DFT results

Task: estimate the PBEsol result for an isolated sheet of ordered InSe₀.₅S₀.₅.
Answer: enthalpy of formation -0.51 eV per atom

Task: estimate the r2SCAN+D3(BJ) result for neutral Al on the I site (Al_I) (next to 5 La) in triclinic La₃Al₂I₂ in P-1, triclinic (periodic cell with 28 atoms).
Answer: electronic DOS in a window of about ±0.4 eV centered on the Fermi energy 0.659 states/eV per atom

Measurements on CuInS2 (chalcopyrite, I-42d) find a band gap of 1.53 eV.
Task: estimate the optPBE-vdW result for CuAu-ordered copper indium sulfide.
Answer: theoretical energy gap 0.00 eV

Q: What does PBEsol give for the (001) surface of monoclinic HfTe₂Cl₂ in C2/m, monoclinic (12.9 Å slab)?
A: The E_vac − E_CBM is 4.70 eV.

Task: estimate the MACE-MPA-0 (machine-learned potential) result for a Ru dopant on a Cr site (Ru_Cr) in A15 Cr₃Ir (site fraction 1/24).
Answer: substitution energy 0.23 eV

Q: What does r2SCAN give for Zr3Ti5N8 in R-3m?
A: The a is 3.094 angstrom and the lattice constant c is 60.51 angstrom.

Q: What does MACE-MPA-0 (machine-learned potential) give for tetragonal CaRuCoAs₂ in I-4m2, tetragonal (remark: without LO-TO splitting)?
A: The top zone-centre optical mode is 268 cm^-1.

Q: What does MACE-MPA-0 (machine-learned potential) give for monoclinic FeCo₆NiPd in Cm, monoclinic?
A: The volume per atom is 11.7 Å^3/atom.

Task: estimate the HSE06 result for a Sb dopant on a Te site (Sb_Te) (next to 3 Na, 1 Sr and 2 Th) in monoclinic Na₂SrThTe₄ in P2/m, monoclinic (site fraction 1/16).
Answer: a 7.929 angstrom, unit-cell edge length b 4.618 angstrom, lattice constant c 8.050 angstrom, mean distance between the dopant and its 6 nearest neighbours 3.282 angstrom and relative variation of the volume per atom 0.286 %

Task: estimate the PBEsol+DMFT result for an In dopant on a Cr site (In_Cr) in monoclinic CrWN₂ in Cm, monoclinic (site fraction 1/8).
Answer: largest screened d-shell local moment in the paramagnetic phase 2.726 μB and max. d-shell μ_inst 3.063 μB

Q: What does r2SCAN give for tetragonal VCuAl in P4/nmm, tetragonal?
A: The enthalpy of formation is -0.22 eV per atom.

Q: What does r2SCAN+D3(BJ) give for a neutral missing Sr atom (v_Sr) in orthorhombic SrCaCuGe₂Si in Fmmm, orthorhombic (24-atom simulation cell, with respect to the elemental phases)?
A: The defect formation energy is 3.78 eV.